{"compound": "ordered Zr0.75Ti0.25Co2", "space_group": "R3m", "method": "DFT (r2SCAN)", "bulk modulus [GPa]": 168}